Q: What does HISS give for a Si vacancy near the interface of SiO2 on relaxed Si0.25Ge0.75(001) (2.4 Å into the Si0.25Ge0.75 from interface 1, at a site bonded to 2 Ge + 2 Si) (remark: one site in one model; includes a wider rearrangement of the stack; the same calculation in HSE06 missed its lab check)?
A: The transition level above valence band of Si0.25Ge0.75 (0/-1) is 0.34 eV.